First-principles data

the second transition state in the aqueous cleavage of the Ge-O bond of Ge(GeH3)2(OH)-OGeH3 (a cluster model of germanium's native oxide) by HF, 3 further explicit waters, etchant at 1 mol/L, associative path; at this point: Ge-O breaks / B3LYP-D4/C-PCM / Ge-O distance (bond to the leaving group) 2.628 Å / magnitude of the imaginary frequency 125 cm-1
transition state 2 of the Ge(OGeH3)2(OH)-OGeH3 + OH⁻ reaction in aqueous solution (Ge–O scission, cluster model of GeO2), 3 further explicit waters, etchant at 1 mol/L, associative path; at this point: Ge-O breaks / B3LYP-D4/C-PCM / Ge-O distance (bond to the leaving group) 2.591 Å / magnitude of the imaginary frequency 110 cm-1
third transition state in the aqueous cleavage of the Ge-O bond of Ge(OH)3-OH by water, 3 further explicit waters, in pure water, associative path; at this point: 2 H transfers / B3LYP-D4/C-PCM / Ge-O distance (bond to the leaving group) 1.918 Å / magnitude of the imaginary frequency 624 cm-1
TS3 of aqueous Ge-O bond cleavage in Ge(OGeH3)2(OH)-OGeH3 (a GeO2 cluster model) by H2O2 with its O-O bond intact, 3 further explicit waters, etchant at 1 mol/L, associative path; at this point: Ge-O breaks / B3LYP-D4/C-PCM / Ge-O distance (bond to the leaving group) 3.468 Å / magnitude of the imaginary frequency 35 cm-1
fourth transition state in the aqueous cleavage of the Ge-O bond of Ge(OH)F2-OSiH3 (a cluster model of SiGe's oxide) by HCl, 3 further explicit waters, etchant at 1 mol/L, its parts already together, associative path; at this point: Ge-O breaks / B3LYP-D4/C-PCM / Ge-O distance (bond to the leaving group) 2.620 Å / magnitude of the imaginary frequency 57 cm-1